Relaxed structures from a DFT study of Ti on Ga's site at the Ga core of the 30° Shockley partial in GaAs (F-43m)

They can include metastable forms and reference structures, such as a clean host or a free molecule. Learned potentials proposed many of the starting structures, and made any amorphous part.

The defect in the perfect supercell (As288Ga287Ti, charge +1), relaxed in r2SCAN:
576
Lattice="20.8284 -19.6372 0 20.8284 19.6372 0 0 0 16.0337" pbc="T T T"
As 20.831 -17.181 0
Ga 23.146 -16.364 0
As 16.201 -13.91 0
As 23.145 -13.909 0
Ga 18.516 -13.092 0
Ga 25.458 -13.093 0.001
As 11.572 -10.638 0
As 18.515 -10.638 0
As 25.457 -10.637 0
Ga 13.886 -9.82 0
Ga 20.828 -9.819 0
Ga 27.769 -9.822 0.004
As 13.886 -7.366 0
As 20.828 -7.365 0
As 27.763 -7.366 0
Ga 9.259 -6.547 0
Ga 16.2 -6.548 0
Ga 23.14 -6.544 0
Ga 30.064 -6.533 0.03
As 9.259 -4.093 0
As 16.2 -4.093 0
As 23.14 -4.09 0
As 30.074 -4.083 0.001
As 37.035 -4.084 0.007
Ga 4.633 -3.273 0
Ga 11.573 -3.276 0
Ga 18.513 -3.274 0
Ga 25.45 -3.268 0.001
Ga 32.38 -3.255 0.031
As 4.631 -0.818 0
As 11.572 -0.821 0
As 18.513 -0.819 0
As 25.453 -0.815 0
As 32.399 -0.808 0
As 39.346 -0.815 0.001
Ga 0.007 0.003 0
Ga 6.946 -0.002 0
Ga 13.886 -0.005 0
Ga 20.826 0 0
Ga 27.765 0.005 0.001
Ga 34.717 0.005 0.005
As 6.943 2.453 0
As 13.886 2.451 0
As 20.827 2.455 0
As 27.769 2.458 0
As 34.715 2.456 0
Ga 9.258 3.267 0
Ga 16.2 3.267 0
Ga 23.14 3.274 0
Ga 30.083 3.275 0
Ga 37.031 3.274 0.001
As 9.256 5.723 0.001
As 16.201 5.724 0.001
As 23.142 5.728 0
As 30.085 5.728 0
Ga 11.571 6.531 0.001
Ga 18.516 6.541 0
Ga 25.456 6.547 0
Ga 32.4 6.546 0
As 11.567 8.992 0.007
As 18.518 8.998 0.001
As 25.457 9.001 0
Ga 13.886 9.782 0.002
Ga 20.833 9.818 0
Ga 27.772 9.818 0
As 13.893 12.269 0.015
As 20.832 12.273 0.001
As 27.773 12.272 0
Ga 16.235 13.103 0.002
Ga 23.149 13.093 0
As 23.146 15.547 0.001
Ga 18.528 16.371 0.001
Ga 19.675 -16.363 2.005
As 19.673 -13.909 2.004
As 26.614 -13.911 2.005
Ga 15.044 -13.092 2.004
Ga 21.987 -13.091 2.004
As 15.044 -10.639 2.004
As 21.986 -10.637 2.004
As 28.925 -10.64 2.007
Ga 10.415 -9.819 2.004
Ga 17.358 -9.82 2.004
Ga 24.299 -9.819 2.005
As 10.415 -7.366 2.004
As 17.357 -7.366 2.004
As 24.299 -7.364 2.004
As 31.237 -7.369 2.012
Ga 12.73 -6.548 2.004
Ga 19.67 -6.546 2.004
Ga 26.609 -6.541 2.009
Ga 33.539 -6.533 2.036
As 5.788 -4.092 2.005
As 12.729 -4.094 2.004
As 19.67 -4.092 2.004
As 26.609 -4.089 2.005
As 33.56 -4.083 2.012
Ga 8.103 -3.274 2.004
Ga 15.043 -3.276 2.004
Ga 21.982 -3.272 2.005
Ga 28.917 -3.265 2.012
Ga 35.877 -3.263 2.011
As 1.16 -0.817 2.005
As 8.101 -0.82 2.004
As 15.043 -0.821 2.004
As 21.983 -0.817 2.004
As 28.924 -0.813 2.005
As 35.874 -0.813 2.007
Ga 3.475 0 2.004
Ga 10.416 -0.004 2.004
Ga 17.356 -0.002 2.004
Ga 24.295 0.003 2.005
Ga 31.237 0.004 2.01
Ga 38.191 0.005 2.006
As 3.473 2.454 2.004
As 10.414 2.452 2.005
As 17.357 2.453 2.005
As 24.298 2.457 2.004
As 31.242 2.457 2.004
As 38.188 2.457 2.005
Ga 5.787 3.271 2.005
Ga 12.729 3.266 2.005
Ga 19.67 3.271 2.004
Ga 26.611 3.276 2.005
Ga 33.557 3.275 2.005
As 12.728 5.723 2.006
As 19.671 5.727 2.005
As 26.613 5.729 2.004
As 33.557 5.727 2.004
Ga 8.099 6.54 2.006
Ga 15.041 6.537 2.003
Ga 21.986 6.546 2.004
Ga 28.928 6.546 2.004
As 15.046 8.998 2.01
As 21.986 9.001 2.005
As 28.929 9 2.004
Ga 10.408 9.811 2.012
Ga 17.362 9.816 2.003
Ga 24.302 9.819 2.004
As 17.361 12.272 2.01
As 24.301 12.274 2.005
Ga 19.679 13.096 2.003
Ga 26.617 13.091 2.004
As 19.675 15.548 2.006
Ga 21.992 16.367 2.005
As 20.83 -17.182 4.008
Ga 23.145 -16.364 4.008
As 16.201 -13.91 4.008
As 23.144 -13.91 4.008
Ga 18.516 -13.092 4.008
Ga 25.457 -13.093 4.009
As 11.572 -10.638 4.008
As 18.515 -10.638 4.008
As 25.455 -10.638 4.009
Ga 13.887 -9.82 4.008
Ga 20.828 -9.819 4.008
Ga 27.767 -9.819 4.011
As 13.887 -7.366 4.008
As 20.828 -7.365 4.008
As 27.767 -7.364 4.01
Ga 9.259 -6.547 4.008
Ga 16.2 -6.548 4.008
Ga 23.14 -6.545 4.008
Ga 30.076 -6.54 4.016
As 9.259 -4.093 4.008
As 16.2 -4.093 4.008
As 23.14 -4.091 4.008
As 30.081 -4.088 4.01
As 37.031 -4.087 4.011
Ga 4.632 -3.273 4.008
Ga 11.573 -3.276 4.008
Ga 18.513 -3.274 4.008
Ga 25.45 -3.269 4.01
Ga 32.392 -3.264 4.016
As 4.631 -0.819 4.008
As 11.572 -0.821 4.008
As 18.513 -0.819 4.009
As 25.454 -0.816 4.008
As 32.399 -0.813 4.01
As 39.345 -0.816 4.009
Ga 0.005 0.002 4.009
Ga 6.945 -0.002 4.008
Ga 13.886 -0.004 4.008
Ga 20.826 0 4.008
Ga 27.765 0.005 4.01
Ga 34.714 0.005 4.011
As 6.944 2.453 4.008
As 13.886 2.452 4.009
As 20.827 2.455 4.009
As 27.769 2.458 4.008
As 34.715 2.457 4.009
Ga 9.257 3.269 4.009
Ga 16.199 3.27 4.008
Ga 23.14 3.274 4.008
Ga 30.083 3.275 4.009
Ga 37.03 3.275 4.009
As 9.256 5.725 4.009
As 16.199 5.727 4.009
As 23.142 5.729 4.009
As 30.086 5.728 4.008
Ga 11.569 6.539 4.01
Ga 18.514 6.544 4.008
Ga 25.456 6.547 4.008
Ga 32.4 6.546 4.008
As 11.569 8.997 4.011
As 18.514 9 4.009
As 25.457 9.001 4.009
Ga 13.88 9.815 4.011
Ga 20.83 9.819 4.008
Ga 27.772 9.818 4.009
As 13.889 12.271 4.015
As 20.829 12.274 4.009
As 27.772 12.272 4.009
Ga 16.202 13.098 4.011
Ga 23.145 13.093 4.008
As 23.145 15.547 4.009
Ga 18.52 16.369 4.009
Ga 19.674 -16.363 6.013
As 19.673 -13.91 6.013
As 26.614 -13.911 6.013
Ga 15.044 -13.092 6.013
Ga 21.987 -13.092 6.013
As 15.044 -10.638 6.013
As 21.985 -10.637 6.013
As 28.926 -10.639 6.013
Ga 10.415 -9.82 6.013
Ga 17.358 -9.82 6.013
Ga 24.297 -9.819 6.013
As 10.415 -7.365 6.013
As 17.358 -7.366 6.013
As 24.297 -7.364 6.013
As 31.239 -7.365 6.013
Ga 12.73 -6.548 6.013
Ga 19.671 -6.546 6.013
Ga 26.607 -6.542 6.013
Ga 33.547 -6.538 6.012
As 5.788 -4.092 6.013
As 12.729 -4.093 6.013
As 19.67 -4.092 6.013
As 26.61 -4.089 6.012
As 33.557 -4.087 6.013
Ga 8.102 -3.274 6.013
Ga 15.043 -3.276 6.013
Ga 21.982 -3.272 6.013
Ga 28.92 -3.266 6.013
Ga 35.872 -3.266 6.013
As 1.16 -0.817 6.013
As 8.101 -0.82 6.013
As 15.043 -0.821 6.013
As 21.984 -0.818 6.013
As 28.925 -0.814 6.013
As 35.873 -0.815 6.013
Ga 3.475 0 6.013
Ga 10.415 -0.003 6.013
Ga 17.356 -0.001 6.013
Ga 24.296 0.003 6.012
Ga 31.238 0.006 6.013
Ga 38.188 0.004 6.012
As 3.473 2.454 6.013
As 10.415 2.452 6.013
As 17.356 2.455 6.013
As 24.298 2.456 6.013
As 31.242 2.458 6.013
As 38.187 2.456 6.013
Ga 5.787 3.271 6.013
Ga 12.728 3.268 6.013
Ga 19.67 3.272 6.013
Ga 26.611 3.276 6.013
Ga 33.556 3.276 6.013
As 12.728 5.724 6.013
As 19.67 5.728 6.013
As 26.613 5.729 6.013
As 33.557 5.729 6.013
Ga 8.098 6.543 6.012
Ga 15.041 6.542 6.012
Ga 21.985 6.546 6.013
Ga 28.928 6.546 6.013
As 15.043 9 6.012
As 21.985 9.001 6.013
As 28.929 9 6.013
Ga 10.409 9.817 6.012
Ga 17.358 9.819 6.012
Ga 24.3 9.819 6.013
As 17.358 12.274 6.012
As 24.299 12.274 6.013
Ga 19.674 13.095 6.012
Ga 26.615 13.091 6.013
As 19.674 15.548 6.013
Ga 21.99 16.366 6.013
As 20.83 -17.182 8.017
Ga 23.145 -16.364 8.017
As 16.201 -13.91 8.017
As 23.144 -13.91 8.017
Ga 18.516 -13.092 8.017
Ga 25.457 -13.093 8.016
As 11.572 -10.638 8.017
As 18.515 -10.638 8.017
As 25.455 -10.638 8.016
Ga 13.887 -9.82 8.017
Ga 20.828 -9.819 8.017
Ga 27.767 -9.819 8.015
As 13.886 -7.366 8.017
As 20.828 -7.365 8.017
As 27.767 -7.364 8.015
Ga 9.259 -6.547 8.017
Ga 16.2 -6.548 8.017
Ga 23.14 -6.545 8.017
Ga 30.076 -6.54 8.01
As 9.259 -4.093 8.017
As 16.2 -4.093 8.017
As 23.14 -4.091 8.017
As 30.081 -4.088 8.015
As 37.031 -4.088 8.014
Ga 4.632 -3.273 8.017
Ga 11.573 -3.276 8.017
Ga 18.513 -3.274 8.017
Ga 25.451 -3.269 8.015
Ga 32.392 -3.264 8.009
As 4.631 -0.819 8.017
As 11.572 -0.821 8.017
As 18.513 -0.819 8.017
As 25.454 -0.816 8.017
As 32.399 -0.813 8.015
As 39.345 -0.816 8.016
Ga 0.004 0.002 8.016
Ga 6.945 -0.002 8.017
Ga 13.886 -0.004 8.017
Ga 20.826 0 8.017
Ga 27.765 0.005 8.015
Ga 34.714 0.006 8.014
As 6.943 2.453 8.017
As 13.886 2.452 8.016
As 20.827 2.455 8.016
As 27.769 2.458 8.017
As 34.715 2.457 8.016
Ga 9.257 3.269 8.016
Ga 16.199 3.27 8.017
Ga 23.14 3.274 8.017
Ga 30.083 3.275 8.017
Ga 37.03 3.275 8.016
As 9.256 5.725 8.016
As 16.199 5.727 8.016
As 23.142 5.729 8.016
As 30.086 5.728 8.017
Ga 11.569 6.54 8.015
Ga 18.514 6.544 8.017
Ga 25.456 6.547 8.017
Ga 32.4 6.546 8.017
As 11.569 8.997 8.014
As 18.514 9 8.016
As 25.457 9.001 8.016
Ga 13.88 9.815 8.013
Ga 20.83 9.819 8.017
Ga 27.772 9.818 8.017
As 13.889 12.271 8.009
As 20.828 12.274 8.016
As 27.772 12.272 8.016
Ga 16.202 13.098 8.014
Ga 23.145 13.093 8.017
As 23.145 15.547 8.016
Ga 18.52 16.369 8.015
Ga 19.675 -16.363 10.021
As 19.673 -13.909 10.021
As 26.614 -13.911 10.02
Ga 15.044 -13.092 10.021
Ga 21.987 -13.091 10.021
As 15.044 -10.638 10.021
As 21.986 -10.637 10.021
As 28.925 -10.64 10.018
Ga 10.415 -9.819 10.021
Ga 17.358 -9.82 10.021
Ga 24.299 -9.819 10.02
As 10.415 -7.366 10.021
As 17.357 -7.366 10.021
As 24.298 -7.364 10.021
As 31.237 -7.368 10.014
Ga 12.73 -6.548 10.021
Ga 19.67 -6.546 10.021
Ga 26.608 -6.542 10.016
Ga 33.54 -6.532 9.989
As 5.788 -4.092 10.021
As 12.729 -4.094 10.021
As 19.67 -4.092 10.021
As 26.609 -4.089 10.02
As 33.559 -4.083 10.014
Ga 8.103 -3.275 10.021
Ga 15.043 -3.276 10.021
Ga 21.982 -3.272 10.021
Ga 28.918 -3.265 10.013
Ga 35.876 -3.263 10.013
As 1.16 -0.817 10.02
As 8.101 -0.82 10.021
As 15.043 -0.821 10.021
As 21.983 -0.818 10.021
As 28.924 -0.813 10.02
As 35.873 -0.813 10.018
Ga 3.475 0 10.021
Ga 10.416 -0.004 10.021
Ga 17.356 -0.002 10.021
Ga 24.295 0.003 10.02
Ga 31.237 0.004 10.016
Ga 38.19 0.005 10.019
As 3.473 2.454 10.021
As 10.414 2.452 10.021
As 17.357 2.453 10.02
As 24.298 2.457 10.021
As 31.242 2.456 10.022
As 38.188 2.457 10.02
Ga 5.787 3.271 10.021
Ga 12.728 3.266 10.021
Ga 19.67 3.271 10.021
Ga 26.611 3.276 10.021
Ga 33.557 3.275 10.02
As 12.728 5.723 10.019
As 19.671 5.727 10.02
As 26.613 5.729 10.021
As 33.557 5.728 10.021
Ga 8.099 6.54 10.019
Ga 15.041 6.536 10.021
Ga 21.986 6.546 10.021
Ga 28.928 6.546 10.021
As 15.046 8.997 10.013
As 21.986 9.001 10.02
As 28.929 9 10.021
Ga 10.408 9.812 10.013
Ga 17.362 9.816 10.021
Ga 24.302 9.819 10.021
As 17.362 12.272 10.014
As 24.301 12.273 10.02
Ga 19.68 13.096 10.021
Ga 26.617 13.091 10.021
As 19.675 15.549 10.019
Ga 21.992 16.367 10.02
As 20.831 -17.181 12.025
Ga 23.146 -16.364 12.025
As 16.201 -13.91 12.025
As 23.144 -13.91 12.025
Ga 18.516 -13.092 12.025
Ga 25.458 -13.093 12.024
As 11.572 -10.638 12.025
As 18.515 -10.638 12.025
As 25.456 -10.637 12.025
Ga 13.886 -9.82 12.025
Ga 20.828 -9.819 12.025
Ga 27.769 -9.822 12.021
As 13.886 -7.366 12.025
As 20.828 -7.365 12.025
As 27.763 -7.366 12.025
Ga 9.259 -6.547 12.025
Ga 16.2 -6.548 12.025
Ga 23.14 -6.544 12.025
Ga 30.064 -6.532 11.996
As 9.259 -4.093 12.025
As 16.2 -4.093 12.025
As 23.14 -4.09 12.025
As 30.075 -4.083 12.024
As 37.035 -4.084 12.018
Ga 4.633 -3.273 12.025
Ga 11.573 -3.276 12.025
Ga 18.513 -3.274 12.025
Ga 25.45 -3.269 12.024
Ga 32.381 -3.256 11.997
As 4.631 -0.819 12.025
As 11.572 -0.821 12.025
As 18.513 -0.819 12.025
As 25.453 -0.816 12.025
As 32.399 -0.809 12.025
As 39.346 -0.814 12.024
Ga 0.007 0.003 12.025
Ga 6.946 -0.002 12.025
Ga 13.886 -0.005 12.025
Ga 20.826 0 12.025
Ga 27.765 0.005 12.024
Ga 34.717 0.005 12.02
As 6.943 2.453 12.025
As 13.886 2.451 12.025
As 20.827 2.455 12.025
As 27.769 2.458 12.025
As 34.715 2.457 12.025
Ga 9.258 3.267 12.025
Ga 16.2 3.267 12.025
Ga 23.14 3.274 12.025
Ga 30.083 3.275 12.025
Ga 37.031 3.274 12.024
As 9.256 5.723 12.024
As 16.201 5.724 12.024
As 23.142 5.728 12.025
As 30.085 5.728 12.025
Ga 11.57 6.531 12.024
Ga 18.516 6.542 12.025
Ga 25.456 6.547 12.025
Ga 32.4 6.546 12.025
As 11.567 8.992 12.018
As 18.518 8.998 12.024
As 25.457 9.001 12.025
Ga 13.887 9.779 12.023
Ga 20.833 9.819 12.025
Ga 27.772 9.818 12.025
As 13.896 12.266 12.006
As 20.832 12.273 12.024
As 27.773 12.272 12.025
Ga 16.235 13.103 12.023
Ga 23.149 13.093 12.025
As 23.146 15.547 12.025
Ga 18.528 16.371 12.024
Ga 19.675 -16.364 14.029
As 19.673 -13.91 14.029
As 26.615 -13.91 14.029
Ga 15.044 -13.092 14.029
Ga 21.987 -13.092 14.029
As 15.044 -10.638 14.029
As 21.986 -10.637 14.029
As 28.921 -10.64 14.029
Ga 10.415 -9.82 14.029
Ga 17.358 -9.82 14.029
Ga 24.299 -9.819 14.029
As 10.415 -7.366 14.029
As 17.357 -7.366 14.029
As 24.299 -7.364 14.03
As 31.223 -7.37 14.03
Ga 12.73 -6.548 14.029
Ga 19.67 -6.546 14.029
Ga 26.608 -6.54 14.029
Ti 33.556 -6.544 14.026
As 5.788 -4.092 14.029
As 12.729 -4.094 14.029
As 19.67 -4.092 14.029
As 26.608 -4.088 14.029
As 33.556 -4.07 14.031
Ga 8.103 -3.275 14.029
Ga 15.043 -3.276 14.029
Ga 21.982 -3.272 14.029
Ga 28.915 -3.263 14.029
Ga 35.908 -3.256 14.029
As 1.161 -0.816 14.029
As 8.101 -0.82 14.029
As 15.043 -0.821 14.029
As 21.983 -0.818 14.029
As 28.923 -0.813 14.029
As 35.872 -0.808 14.029
Ga 3.477 0.001 14.029
Ga 10.416 -0.005 14.029
Ga 17.356 -0.003 14.029
Ga 24.296 0.003 14.029
Ga 31.235 0.005 14.029
Ga 38.195 0.003 14.029
As 3.474 2.455 14.029
As 10.414 2.451 14.029
As 17.357 2.453 14.029
As 24.298 2.456 14.029
As 31.242 2.457 14.03
As 38.187 2.456 14.029
Ga 5.788 3.271 14.029
Ga 12.729 3.264 14.029
Ga 19.671 3.271 14.029
Ga 26.611 3.275 14.029
Ga 33.557 3.275 14.029
As 12.728 5.721 14.029
As 19.672 5.727 14.029
As 26.613 5.729 14.029
As 33.557 5.727 14.03
Ga 8.101 6.537 14.029
Ga 15.044 6.532 14.029
Ga 21.986 6.545 14.029
Ga 28.928 6.546 14.029
As 15.051 8.993 14.03
As 21.987 9 14.029
As 28.929 9 14.029
Ga 10.411 9.781 14.03
Ga 17.368 9.812 14.029
Ga 24.302 9.819 14.029
As 17.367 12.269 14.029
As 24.302 12.273 14.029
Ga 19.685 13.095 14.029
Ga 26.617 13.091 14.029
As 19.677 15.549 14.029
Ga 21.994 16.368 14.029
